| compound | symmetry | functional | result | experimental value |
|---|---|---|---|---|
| chalcopyrite ZnSiAs2 | I-42d | r2SCAN+rVV10 | enthalpy of formation -0.3 eV/atom | formation enthalpy -92.9 kJ/mol, or -0.241 eV/atom |
| Ga2ZnTi | P4/mmm, no. 123 | r2SCAN+rVV10 | G 81 GPa; Young's modulus 198 GPa | - |